Calculated properties

r2SCAN+rVV10 gives CaCo₂O₄ (#59) (partner: Pd(001)) a DFT (r2SCAN+rVV10) work of adhesion to the palladium (001) surface of 2.07 J/m², a wetting ratio Wad/2γ with Pd(001) (r²SCAN+rVV10) of 0.49 and a r2SCAN+rVV10 interfacial energy with Pd(001) of 2.43 J/m².
r2SCAN+rVV10 gives gahnite (ZnAl₂O₄) (partner: Pd(001)) a DFT (r2SCAN+rVV10) work of adhesion to the palladium (001) surface of 1.48 J/m², a wetting ratio Wad/2γ with Pd(001) (r²SCAN+rVV10) of 0.35 and a r2SCAN+rVV10 interfacial energy with Pd(001) of 2.54 J/m².
r2SCAN+rVV10 gives CaNb₂O₄ (#57) (partner: Pd(001)) a DFT (r2SCAN+rVV10) work of adhesion to the palladium (001) surface of 1.42 J/m², a wetting ratio Wad/2γ with Pd(001) (r²SCAN+rVV10) of 0.34 and a r2SCAN+rVV10 interfacial energy with Pd(001) of 2.10 J/m².